VCu2 [P6/mmm], (10-10) surface, 10.7 Å film by HSE => work function 5.1 eV